Simulation summary

clean RuAl(110) surface, C atom (in CH3Ga; bonded to 3 H and Ga) of reacted GaMe3 (split into CH3Ga (on Ru), CH3 (on Ru) and CH3 (on Al and Ru)), coverage 1.00 per nm²; PBEsol ΔSCF on r²SCAN+rVV10 geometries (remark: its lab check passed, but had no case like this; other products may be lower); core-level C 1s binding energy (from the Fermi level, calibrated to one measured line): 283.91 eV
α-cristobalite-type SiO2(101) with 4.9 CH3/nm² attached to surface silicon atoms, C atom (in C4F6; bonded to 2 F and C, and to C of the surface) of reacted hexafluorobutadiene (turned into C5H3F6 (with CH3 from the slab, on Si)), coverage 0.61 per nm²; HSE06 ΔSCF on r²SCAN+rVV10 geometries (remark: its lab check passed, but had no case like this; other products may be lower); core-level C 1s binding energy (from the vacuum level of the adsorbate-free surface, calibrated to one measured line): 294.96 eV
pristine Mo(110), C atom (bonded to H, O and C, and to 2 Mo of the surface) of intact adsorbed butanal, coverage 0.89 per nm²; RPBE ΔSCF on r²SCAN+rVV10 geometries (remark: its lab check passed, but had no case like this); core-level C 1s binding energy (from the Fermi level, calibrated to one measured line): 285.52 eV
hydroxylated monoclinic HfO2(-111), with 2.3 terminal OH and 2.3 bridging OH per nm², C atom (in C4H11HfN2; bonded to 3 H and N; one of 3 alike) of the adsorbed product of the step O-Hf(NMe2)3* → O-Hf(NMe2)(NMeCH2)* + HNMe2 (earlier: Hf(NMe2)4 binds at O-H and loses NMe2 as HNMe2), coverage 0.76 per nm²; HSE06 ΔSCF on r²SCAN+rVV10 geometries (remark: its lab check passed, but had no case like this; the product may have lower forms); core-level C 1s binding energy (from the vacuum level of the adsorbate-free surface, calibrated to one measured line): 290.61 eV
pristine Ru(0001), C atom (in C14H17Ru; bonded to H, 2 C and Ru; one of 5 alike) of the adsorbed product of the step Ru(EtCp)2 → C14H17Ru* + H* (Ru(EtCp)2 dissociates at a C-H bond of an ethyl's CH3), coverage 0.99 per nm²; r²SCAN ΔSCF on r²SCAN+rVV10 geometries (remark: its lab check passed, but had no case like this; the product may have lower forms; the hole is probably overscreened in this small cell; a charge-transfer final state, so the main line may lie higher); core-level C 1s binding energy (from the Fermi level, calibrated to one measured line): 285.39 eV
clean TiN(100) surface, C atom (in C3H9Si; bonded to 3 H and Si; one of 2 alike) of reacted SiMe3Cl (split into C3H9Si (on N and Ti) and Cl (on Ti)), coverage 0.86 per nm²; r²SCAN ΔSCF on r²SCAN+rVV10 geometries (remark: its lab check passed, but had no case like this; other products may be lower); core-level C 1s binding energy (from the Fermi level, calibrated to one measured line): 285.21 eV
gaseous tetrakis(isocyanato)silane (Si(NCO)4), C atom (bonded to O and N; one of 4 alike), isolated molecule; RPBE ΔSCF on r²SCAN+rVV10 geometries; core-level C 1s binding energy (from the vacuum level, calibrated to one measured line): 295.14 eV; core-level C 1s binding-energy shift (relative to C bonded to 4 H in gaseous CH4): 4.30 eV
clean NiAl(110) surface, C atom (in CO; bonded to O, and to Ni of the surface) of reacted Cr(CO)6 (split into C5CrO5 (on Al and Ni) and CO (on Ni)), coverage 1.08 per nm²; RPBE ΔSCF on r²SCAN+rVV10 geometries (remark: its lab check passed, but had no case like this; other products may be lower); core-level C 1s binding energy (from the Fermi level, calibrated to one measured line): 285.97 eV
amorphous Al2O3 with 7.2 OH groups/nm², C atom (bonded to 2 O and C) of intact adsorbed tBuCOOH, coverage 0.90 per nm²; PBEsol ΔSCF on r²SCAN+rVV10 geometries (remark: one small patch, and a learned potential made the glass; the surface is metastable, as it has a lower form; less sure, as electrons probably drifted into a level that the hole pulls down); core-level C 1s binding energy (from the vacuum level of the adsorbate-free surface, calibrated to one measured line): 294.48 eV
amorphous InGaZnO4 with 6.9 OH groups/nm², C atom (bonded to 2 H, O and C) of intact adsorbed EtOH, coverage 0.86 per nm²; r²SCAN ΔSCF on r²SCAN+rVV10 geometries (remark: its lab check passed, but had no case like this; one small patch, and a learned potential made the glass; the surface is metastable, as it has a lower form); core-level C 1s binding energy (from the vacuum level of the adsorbate-free surface, calibrated to one measured line): 291.14 eV
pristine Ir(111), C atom (in C4O4W; bonded to O and W; one of 4 alike) of the adsorbed product of the step W(CO)5* → W(CO)4* + CO* (earlier: W(CO)6 dissociates at its bond to CO), coverage 0.98 per nm²; RPBE ΔSCF on r²SCAN+rVV10 geometries (remark: its lab check passed, but had no case like this; the product may have lower forms); core-level C 1s binding energy (from the Fermi level, calibrated to one measured line): 285.24 eV
amorphous Si3N4 with NH2 and NH surface densities of 4.3 and 4.3 nm⁻², respectively, C atom (bonded to 3 H and N; C-N 1.46 Å) of intact adsorbed Zr(NMe2)4, coverage 0.86 per nm²; r²SCAN ΔSCF on r²SCAN+rVV10 geometries (remark: its lab check passed, but had no case like this; one small patch, and a learned potential made the glass; the surface is metastable, as it has a lower form; partly dissociated, with a bond stretched by over 18%; a bond of the surface opens); core-level C 1s binding energy (from the vacuum level of the adsorbate-free surface, calibrated to one measured line): 289.10 eV
gaseous (1,3-cyclohexadiene)(methylcyclopentadienyl)iridium (Ir(MeCp)(chd)), C atom (bonded to H, 2 C and Ir; C-C 1.44 to 1.52 Å, C-Ir 2.13 Å; one of 2 alike), isolated molecule; RPBE ΔSCF on r²SCAN+rVV10 geometries (remark: its lab check passed, but lacked some of these elements); core-level C 1s binding energy (from the vacuum level, calibrated to one measured line): 289.43 eV; core-level C 1s binding-energy shift (relative to C bonded to 4 H in gaseous CH4): -1.41 eV
Si(100)-(2×1) with two H atoms per dimer, one at each end, C atom (in CH3; bonded to 3 H, and to Si of the surface) of reacted CH2 (turned into CH3 (with H from the slab, on Si)), coverage 0.85 per nm²; r²SCAN ΔSCF on r²SCAN+rVV10 geometries (remark: other products may be lower); core-level C 1s binding energy (from the vacuum level of the adsorbate-free surface, calibrated to one measured line): 288.77 eV
pristine Cu(111), C atom (bonded to 2 H, C and I) of intact adsorbed EtI, coverage 1.14 per nm²; r²SCAN ΔSCF on r²SCAN+rVV10 geometries (remark: its lab check passed, but had no case like this); core-level C 1s binding energy (from the Fermi level, calibrated to one measured line): 284.34 eV
adsorbate-free (111) surface of CoSi2 with Si/Co/Si as its top three atomic layers, C atom (in C2H6N; bonded to 3 H and N; one of 2 alike) of reacted Sn(NMe2)4 (split into C6H18N3Sn (on Co and Si) and C2H6N (on Si)), coverage 0.91 per nm²; r²SCAN ΔSCF on r²SCAN+rVV10 geometries (remark: its lab check passed, but had no case like this; other products may be lower); core-level C 1s binding energy (from the Fermi level, calibrated to one measured line): 285.30 eV
gaseous tert-butylamine (tBuNH2), C atom (bonded to N and 3 C), isolated molecule; HSE06 ΔSCF on r²SCAN+rVV10 geometries; core-level C 1s binding energy (from the vacuum level, calibrated to one measured line): 291.54 eV; core-level C 1s binding-energy shift (relative to C bonded to 4 H in gaseous CH4): 0.70 eV
gaseous tetramethylgermane (GeMe4), C atom (bonded to 3 H and Ge; one of 4 alike), isolated molecule; HSE06 ΔSCF on r²SCAN+rVV10 geometries; core-level C 1s binding energy (from the vacuum level, calibrated to one measured line): 289.77 eV; core-level C 1s binding-energy shift (relative to C bonded to 4 H in gaseous CH4): -1.07 eV
clean NiSi(010) (Pnma setting, b the shortest axis), C atom (bonded to 2 H, N and C) of intact adsorbed HNEtMe, coverage 0.89 per nm²; RPBE ΔSCF on r²SCAN+rVV10 geometries (remark: its lab check passed, but had no case like this; the thin slab distorts; the surface is metastable, as it has a lower form); core-level C 1s binding energy (from the Fermi level, calibrated to one measured line): 286.34 eV
clean AlN(10-10) surface, C atom (in C3H7O; bonded to 3 H and C; C-C 1.52 Å) of reacted iPrOH (split into C3H7O (on Al) and H (on N)), coverage 1.08 per nm²; HSE06 ΔSCF on r²SCAN+rVV10 geometries (remark: its lab check passed, but had no case like this; other products may be lower); core-level C 1s binding energy (from the vacuum level of the adsorbate-free surface, calibrated to one measured line): 289.48 eV
(010) β-Ga2O3 hydroxylated to 5.8 bridging and 5.8 terminal OH/nm², C atom (in C2H5S; bonded to 2 H, C and S) of the adsorbed product of the step OH* + EtSH → SEt* + H2O, coverage 0.73 per nm²; r²SCAN ΔSCF on r²SCAN+rVV10 geometries (remark: its lab check passed, but had no case like this; the product may have lower forms); core-level C 1s binding energy (from the vacuum level of the adsorbate-free surface, calibrated to one measured line): 290.19 eV
bare rutile TiO2(110), C atom (in C2H6N; bonded to 3 H and N; one of 2 alike) of the adsorbed product of the step Hf(NMe2)4 → Hf(NMe2)3* + NMe2*, coverage 0.87 per nm²; r²SCAN ΔSCF on r²SCAN+rVV10 geometries (remark: its lab check passed, but had no case like this; the product may have lower forms); core-level C 1s binding energy (from the vacuum level of the adsorbate-free surface, calibrated to one measured line): 291.22 eV
gaseous bis(N,N'-diisopropylacetamidinato)magnesium (Mg(iPr-amd)2), C atom (bonded to 3 H and C; C-C 1.51 Å; one of 2 alike), isolated molecule; PBEsol ΔSCF on r²SCAN+rVV10 geometries (remark: its lab check passed, but lacked some of these elements); core-level C 1s binding energy (from the vacuum level, calibrated to one measured line): 290.46 eV; core-level C 1s binding-energy shift (relative to C bonded to 4 H in gaseous CH4): -0.38 eV